* MgAl2Ge2O8 [Cmce]: r²SCAN density-of-states mass of the electrons 0.38 mₑ, electron mass in the lightest direction 0.34 mₑ, electron mass in the heaviest direction 0.42 mₑ, electrons' distance to the next band at their edge 2.45 eV, density-of-states mass of the holes 6.50 mₑ, hole mass in the lightest direction 0.90 mₑ
* HgAs2Br4 [P-1]: r²SCAN+D4 volume 31 Å³/atom
* CsK2BiF6 [Cmmm]: HSE computed band gap 6.0 eV
* CdTh(PO4)2 [P-1]: r²SCAN shear modulus 47 GPa, Young's modulus 127 GPa
* Y2C [Fd-3m]: r²SCAN+rVV10 share of sunlight that a flat surface absorbs 62 %, plasmonic quality −ε1/ε2 at 633 nm 0.00, reflectance at 633 nm 36 %, transmittance of daylight through a film 10 nm thick 36 %, contrast of the reflectance between polarisations at 633 nm 0 points, mean ε2 of the transitions between bands from 800 to 2500 nm 13.0
* K2Ti(BO3)2 [R-3m]: r²SCAN volume 12 Å³/atom
* ZrTaN2 [R-3m]: r²SCAN density 11.06 g/cm³, energy above competing phases 168 meV/atom, states at Fermi level 0.34 per eV per atom
* LaOBr [P4/nmm]: r²SCAN electronic permittivity 4.30, lowest optical vibration at Γ 90 cm⁻¹, highest vibration at Γ, with the longitudinal shift 528 cm⁻¹, least principal static permittivity 10.72